Calculated properties

At the MACE-MPA-0 (machine-learned potential) level, monoclinic La2Ir3NiAs2P2 in P2 (superlattice with a 2 + 2 repeat) shows a formation energy per atom of -0.92 eV/atom.
According to PET-MAD-S 1.6 (machine-learned potential), trigonal Sr4Ag4AsPBi2 in P3m1 (superlattice with a 2 + 2 repeat) has a formation energy per atom of -0.77 eV/atom.
At the r²SCAN level, TiNbC in P-3m1 (4 + 4 superlattice) shows a formation energy per atom of -0.68 eV/atom.
At the GGA-PBEsol level, hexagonal TiNiIn in P63/mmc shows a formation energy per atom of -0.29 eV/atom.
At the HSE level, hexagonal Ba2Co3Rh3Pb4 in P6/mmm (superlattice with a 1 + 1 repeat) (remark: doubtful) shows a formation energy per atom of -0.17 eV/atom.
At the r²SCAN level, monoclinic Sn2Ge2SeSTe2 in Pm (superlattice with a 1 + 1 repeat) shows a formation energy per atom of -0.21 eV/atom.
At the r²SCAN level, CoIrNiPtCu6 in P1 (2 + 2 superlattice) (remark: doubtful: it includes the strain energy of another functional's geometry) shows a formation energy per atom of 0.00 eV/atom.
At the r²SCAN level, trigonal Mg2Pt2AlGa in P-3m1 (superlattice with a 2 + 2 repeat) shows a formation energy per atom of -0.80 eV/atom.
According to LAK, orthorhombic osmium dinitride (OsN2) in Pnnm (remark: doubtful: it includes the strain energy of another functional's geometry) has a formation energy per atom of 0.50 eV/atom.
At the SevenNet-l3i5 (machine-learned potential) level, tetragonal ZrNb2Cd in P42/mmc shows a formation energy per atom of 0.06 eV/atom.
At the GGA-PBEsol level, monoclinic TiTaRe2Mo2 in Pm (superlattice with a 2 + 2 repeat) shows a formation energy per atom of -0.05 eV/atom.
According to r²SCAN, trigonal Hf2NiCu3AlGa in P3m1 (superlattice with a 2 + 2 repeat) has a formation energy per atom of -0.42 eV/atom.
At the r²SCAN level, cubic Nb6AlSb in Pm-3 (superlattice with a 1 + 1 repeat) shows a formation energy per atom of -0.28 eV/atom.
According to r²SCAN, monoclinic IrSnSe in P21/c has a formation energy per atom of -0.46 eV/atom.
At the GGA-PBEsol level, tetragonal Ca2Sn2AsP in P4mm shows a formation energy per atom of -0.76 eV/atom.
According to r²SCAN, orthorhombic AlGaTe3 in Pmm2 (superlattice with a 2 + 2 repeat) has a formation energy per atom of -0.46 eV/atom.